Hg6SeTe5 in P2, I substituting for Te (site 1 of 3), 1 in 10 by HSE06 (remark: doubtful: it includes the strain energy of another functional's geometry) → substitution energy 0.36 eV
Mn3SnC in Pm-3m, Ge substituting for C, 1 in 8 by r2SCAN → substitution energy 1.98 eV
stannite-type SnZnCu2S4, scandium-for-tin substitution (Sc_Sn), 1 in every 5 substituted by r2SCAN+rVV10 → substitution energy -3.21 eV
Ti2Hf2CN3 in P4/mmm, sulfur-for-carbon substitution (S_C), 1 in every 4 substituted by SCAN (remark: doubtful: it includes the strain energy of another functional's geometry) → substitution energy 0.45 eV
In3Rh2La3 in P31m, mercury-for-indium substitution (Hg_In), 1 in every 9 substituted by BEEF-vdW (remark: doubtful: it includes the strain energy of another functional's geometry) → substitution energy 0.18 eV
GeSb2Te4 in R3m, silver-for-antimony substitution (Ag_Sb) (site 2 of 2), 1 in every 8 substituted by SevenNet-0 (machine-learned potential) (remark: doubtful: it includes the strain energy of another functional's geometry) → substitution energy 0.37 eV
AlIn2NP2 in P1, sulfur-for-nitrogen substitution (S_N) (next to 4 In), 1 in every 4 substituted by OFR2 (remark: doubtful: it includes the strain energy of another functional's geometry) → substitution energy -1.35 eV
InNb3 in Pm-3n, tungsten-for-niobium substitution (W_Nb), 1 in every 24 substituted by optB86b-vdW (remark: doubtful: it includes the strain energy of another functional's geometry) → substitution energy 0.59 eV
BiBa2SbO6 in C2/m, zinc-for-bismuth substitution (Zn_Bi), 1 in every 4 substituted by r2SCAN → substitution energy 0.15 eV
Ni4PtLa2Sb3 in C222, arsenic-for-antimony substitution (As_Sb) (5-fold site), 1 in every 9 substituted by SOGGA (remark: doubtful: it includes the strain energy of another functional's geometry) → substitution energy -0.64 eV
cubic SnO2 in Pa-3, lead-for-tin substitution (Pb_Sn), 1 in every 8 substituted by HSE06 → substitution energy 2.76 eV
Mo3HfSe2Te6 in P3m1, bismuth-for-tellurium substitution (Bi_Te) (site 5 of 6), 1 in every 24 substituted by HSE06 (remark: doubtful: it includes the strain energy of another functional's geometry) → substitution energy 1.71 eV
Rh3BSn in I4/mcm, antimony-for-tin substitution (Sb_Sn), 1 in every 6 substituted by optB88-vdW (remark: doubtful: it includes the strain energy of another functional's geometry) → substitution energy 0.52 eV
BaTeS3 in Pnma, cesium-for-barium substitution (Cs_Ba), 1 in every 8 substituted by HSE06 → substitution energy 3.76 eV
cubic Al3Ti, tantalum-for-titanium substitution (Ta_Ti), 1 in every 8 substituted by r2SCAN (remark: doubtful) → substitution energy 0.84 eV
TaHfGe in I4/mmm, silicon-for-germanium substitution (Si_Ge), 1 in every 10 substituted by r2SCAN → substitution energy -0.23 eV